Simulation summary

SrCa2Te3 in Immm was studied in HSE06 hybrid DFT, where its calculated band gap Eg equals 2.3 eV.
SrBi2OsO8 in Cmmm was studied in HSE06 hybrid DFT, where its calculated band gap Eg equals 0.5 eV.
Within HSE06 hybrid DFT, CaBi2Ta2O9 (calcium bismuth tantalate) in C2/m is found to have a calculated band gap Eg of 3.6 eV.
Within HSE06 hybrid DFT, RbCuIn2Br8 in R-3 is found to have a calculated band gap Eg of 2.6 eV.
Within HSE06 hybrid DFT, Sr3MgTc2O9 in P-3m1 is found to have a calculated band gap Eg of 1.4 eV.
RbTlBr2 in P4/mmm was studied in HSE06 hybrid DFT, where its calculated band gap Eg equals 2.7 eV.
Within HSE06 hybrid DFT, RhSi3As2 in P1 is found to have a calculated band gap Eg of 0.9 eV.
Within HSE06 hybrid DFT, silicon clathrate V is found to have a calculated band gap Eg of 2.0 eV. Experiment gives Si (Fd-3m) a band gap of 1.11 eV (300 K).
Within r2SCAN meta-GGA, V2WP3 in Pmc21 is found to have a calculated band gap Eg of 0.0 eV.
Y3In5S12 in P21/m was studied in HSE06 hybrid DFT, where its calculated band gap Eg equals 2.4 eV.
Ag4Zn8In in Pmm2 was studied in r2SCAN meta-GGA, where its calculated band gap Eg equals 0.0 eV.
Cs4RbNp3O12 in I4/mmm was studied in r2SCAN+U, where its calculated band gap Eg equals 1.4 eV.